1. Co$_{2}$AgAl (P$\bar{6}$m2), (11$\bar{2}$0) surface plane, t$_{film}$ = 4.0 Å: HISS (remark: doubtful: it includes the strain energy of another functional's geometry) surface energy 1.35 J/m²
2. MgNbOsGa (F$\bar{4}$3m), (1 1 0) surface plane, t$_{film}$ = 15.5 Å: MACE-MPA-0 (machine-learned potential) surface energy 1.56 J/m²
3. Y$_{6}$RuGa$_{2}$ (P$\bar{6}$2m), (10$\bar{1}$0) surface plane, t$_{film}$ = 6.7 Å: optPBE-vdW (remark: doubtful: it includes the strain energy of another functional's geometry) surface energy 1.14 J/m²
4. TaNb$_{2}$C$_{3}$ (P4/nmm), (1 0 0) surface plane, t$_{film}$ = 9.4 Å: HISS+SOC (remark: doubtful: it includes the strain energy of another functional's geometry) surface energy 3.50 J/m²
5. TaNb6 (I4/mmm), (100) surface, 4.9 Å film: DFT (PBEsol) surface energy 2.52 J/m²
6. YPd$_{2}$Sn$_{2}$ (P4/nmm), (1 0 0) surface plane, t$_{film}$ = 6.6 Å: PET-OMat-S (machine-learned potential) surface energy 0.86 J/m²
7. GaP (P42/mnm), (001) surface, 5.8 Å film: SCAN+rVV10 (remark: doubtful: it includes the strain energy of another functional's geometry) surface energy 0.96 J/m²; vs measured: GaP (F-43m): surface energy = 2.6 J/m² (single crystal, (100) face, indentation bend fracture)
8. ordered Hg$_{0.4}$Zn$_{0.6}$Te (Cm), (0 1 0) surface plane, t$_{film}$ = 8.8 Å: r²SCAN+rVV10+SOC (remark: doubtful: it includes the strain energy of another functional's geometry) surface energy 0.34 J/m²
9. Ca$_{3}$Co$_{4}$Ga$_{2}$ (C2/m), (0 0 1) surface plane, t$_{film}$ = 7.7 Å: DFT (PBEsol) surface energy 1.21 J/m²
10. Ag$_{2}$SnSe$_{3}$ (Cmc2$_{1}$), (0 1 0) surface plane, t$_{film}$ = 11.0 Å: r²SCAN+D3(BJ)-ATM surface energy 0.32 J/m²
11. Cs$_{2}$RbFeF$_{6}$ (Fm$\bar{3}$m), (1 1 0) surface plane, t$_{film}$ = 13.0 Å: hybrid DFT (HSE06) surface energy 0.28 J/m²
12. ordered Cs$_{0.2}$Rb$_{0.8}$Br (Immm), (0 0 1) surface plane, t$_{film}$ = 12.2 Å: DFT (r2SCAN) surface energy 0.22 J/m²
13. CaY$_{3}$ (P$\bar{6}$m2), (11$\bar{2}$0) surface plane, t$_{film}$ = 5.4 Å: PET-OMat-S (machine-learned potential) surface energy 0.79 J/m²
14. Hf$_{2}$CrB$_{6}$ (P6/mmm), (10$\bar{1}$0) surface plane, t$_{film}$ = 4.6 Å: DFT (r2SCAN) (remark: doubtful: it includes the strain energy of another functional's geometry) surface energy 3.17 J/m²
15. YRhPdIn (F$\bar{4}$3m), (1 1 0) surface plane, t$_{film}$ = 4.7 Å: PET-OMat-S (machine-learned potential) surface energy 0.87 J/m²
16. Pd$_{3}$AuSn (C2/c), (0 0 1) surface plane, t$_{film}$ = 6.9 Å: OFR2 (remark: doubtful: it includes the strain energy of another functional's geometry) surface energy 1.18 J/m²
17. MgLaNiAl (Cmc2$_{1}$), (1 1 0) surface plane, t$_{film}$ = 7.9 Å: hybrid DFT (HSE06) (remark: doubtful: it includes the strain energy of another functional's geometry) surface energy 1.29 J/m²
18. Co$_{2}$Pt (I4$_{1}$/amd), (0 0 1) surface plane, t$_{film}$ = 11.0 Å: PET-OMat-S (machine-learned potential) surface energy 1.96 J/m²
19. PdAg$_{8}$ (I4/mmm), (1 0 0) surface plane, t$_{film}$ = 8.6 Å: DFT (r2SCAN) surface energy 1.12 J/m²
20. Pt$_{3}$S$_{2}$Se$_{2}$Te$_{2}$ (Cm), (0 1 0) surface plane, t$_{film}$ = 3.8 Å: hybrid DFT (HSE06) (remark: doubtful: it includes the strain energy of another functional's geometry) surface energy 0.30 J/m²
21. BaAgSF (P4/nmm), (1 0 0) surface plane, t$_{film}$ = 8.4 Å: PET-OMat-S (machine-learned potential) surface energy 0.51 J/m²
22. ordered W$_{0.5}$Mo$_{0.5}$ (P4/nmm), (1 0 0) surface plane, t$_{film}$ = 6.7 Å: HSE12s (remark: doubtful: it includes the strain energy of another functional's geometry) surface energy 3.69 J/m²
23. K2VBr6 (C2/m), (001) surface, 11.8 Å film: vdW-DF2 surface energy 0.19 J/m²
24. Zr$_{6}$AlO (R$\bar{3}$), (11$\bar{2}$0) surface plane, t$_{film}$ = 8.4 Å: r²SCAN+SOC (remark: doubtful: it includes the strain energy of another functional's geometry) surface energy 2.03 J/m²